{"formula": "SiGe", "sg": "P4322", "case": "+1.2% uniaxial strain along [001]", "xc": "Tersoff (force field)", "strain energy [meV atom⁻¹]": 1.022, "uniaxial stress (+ tensile, − compressive) [GPa]": 1.290}
{"formula": "K3TaSeTe3", "sg": "#160", "case": "uniaxial strain ε = +2.4% along [1-100]", "xc": "DFT (PBEsol)", "strain energy [meV atom⁻¹]": -0.503, "uniaxial stress (+ tensile, − compressive) [GPa]": -0.157}
{"formula": "Hf6CNO", "sg": "P312", "case": "-4.5% uniaxial strain along [1-100], other dimensions held", "xc": "PET-OMAD-S (machine-learned potential)", "strain energy [meV atom⁻¹]": 31.35, "uniaxial stress (+ tensile, − compressive) [GPa]": -15.46}
{"formula": "CdZn2In2O6", "sg": "R3m", "case": "+1.5% biaxial strain in the (11-20) plane", "xc": "r2SCAN+D3(BJ)-ATM", "strain energy [meV atom⁻¹]": 3.339, "avg. in-plane stress (+ = tension) [GPa]": 2.694}
{"formula": "ordered In0.5Ga0.25Al0.25P0.75Sb0.25", "sg": "#8", "case": "biaxial ε_∥ = -2%, (001) plane", "xc": "optB88-vdW", "strain energy [meV atom⁻¹]": 5.817, "avg. in-plane stress (+ = tension) [GPa]": -1.918}
{"formula": "r-boron nitride", "sg": "#160", "case": "ε = +2% along [11-20], all other strain components zero", "xc": "DFT-LDA", "strain energy [meV atom⁻¹]": 9.528, "uniaxial stress (+ tensile, − compressive) [GPa]": 17.57}
{"formula": "Rb2TeO2F4", "sg": "I4/m", "case": "-2.4% uniaxial strain along [001], other dimensions held", "xc": "SevenNet-l3i5 (machine-learned potential)", "strain energy [meV atom⁻¹]": 0.799, "uniaxial stress (+ tensile, − compressive) [GPa]": -0.506}
{"formula": "cubic copper(I) nitride", "case": "uniaxial strain ε = -1.5% along [111]", "xc": "OFR2", "strain energy [meV atom⁻¹]": 0.591, "uniaxial stress (+ tensile, − compressive) [GPa]": -0.830}